r2SCAN run on orthorhombic La1 O16 V4 Y3 [#21], at T = 300 K finished: force from third-order IFCs as % of that from second-order IFCs at classical thermal displacements = 13, percent of heat-carrying phonon scattering due to four-phonon processes = 7, 100 × κC/(κP + κC) = 11
r2SCAN+rVV10 run on Ba3Se2S [Immm], at 600 K finished: phonon frequency at 50% of cumulative κ_lat (grain size 100 nm) = 54 cm^-1, phonon frequency at 90% of cumulative κ_lat (grain size 100 nm) = 95 cm^-1